First-principles data

Crystal, System, Functional, Remark, Result
amorphous silicon oxycarbide with 9% C and no H (modelled as Si42C10O64), "reaction Si-C + HCl → Si-Cl + H-C of one molecule with one Si-C bond, at one 1.88 Å bond picked for a low product, with the attacked Si bonded to 3 O and 1 C, and the leaving C to 4 Si at angles of 108°, 110° and 128° to the bond", transition-state theory on r2SCAN+rVV10, not checked against measurements; the glass is a bond-switching model; other bonds change too; the highest of 2 saddles; no tunnelling or back reaction, "log10 of the prefactor in s⁻¹ (including the zero-point term, 900 °C) 11.6"
non-crystalline GeS2, "reaction Ge-S + H2 → Ge-H + H-S of one molecule with one Ge-S bond, site selected as typical, Ge–S distance 2.26 Å, first shell of 4 S for the attacked Ge and 2 Ge for the leaving S, Ge–S–Ge = 82°", transition-state theory on r2SCAN+rVV10, not checked against measurements; a learned potential made the glass; no tunnelling or back reaction, "log10 of the prefactor in s⁻¹ (including the zero-point term, 25 °C) 12.1; log10 of the rate constant in s⁻¹ (once the molecule is beside the bond, 400 °C) -2.0; log10 of the rate per bond in s⁻¹ (in equilibrium with the gas at 1 bar, 400 °C) -8.4; log10 of the prefactor in s⁻¹ (including the zero-point term, 400 °C) 12.0; log10 of the rate constant in s⁻¹ (once the molecule is beside the bond, 900 °C) 3.9; log10 of the rate per bond in s⁻¹ (in equilibrium with the gas at 1 bar, 900 °C) -1.5"